{"compound": "triclinic Sn2TaS4Se2", "space_group": "P1", "method": "HSEsol", "DOS within ~0.4 eV of E_F [states/eV per atom]": 0.151}
{"compound": "orthorhombic In8PAs3Sb4", "space_group": "Pmm2", "system": "Sn(In) (site 8 of 8), 1 out of 16", "method": "DFT (LDA)", "remark": "doubtful: it includes the strain energy of another functional's geometry", "substitution energy E_sub [eV]": 0.65}
{"compound": "orthorhombic CuAu5", "space_group": "Amm2", "system": "(010) surface, 4.3 Å slab", "method": "EAM (force field)", "surface formation energy [J/m2]": 1.22}
{"compound": "trigonal Ni2Pd", "space_group": "P-3m1", "system": "(10-10) surface, 4.5 Å slab", "method": "DFT-r2SCAN", "average nearest-neighbor distance ⟨d_NN⟩ [Å]": 2.434, "film thickness (nucleus to nucleus) [Å]": 3.590, "shortest interatomic distance [Å]": 2.376}